compound, space group, theory, remark, "energy of mixing ΔE_mix (reference states: Mn3FeB4 and Mn3FeC4, both in space group Pm) [meV/atom]"
B3 C1 Fe1 Mn3, Pm, DFT-LDA, doubtful: it includes the strain energy of another functional's geometry, 39.29